{"compound": "purple plague (Al2Au)", "system": "(100) facet", "method": "PBEsol", "work function [eV]": 4.56}
{"compound": "A15 Mo3Ge", "system": "(100) facet", "method": "the study of adsorption in HSE06 (starting from r2SCAN's structures)", "H adsorption energy (HSE06) [eV]": -0.97, "N adsorption energy (HSE06) [eV]": -1.18, "HSE06 adsorption energy difference ΔE_H* − ΔE_N* [eV]": 0.21}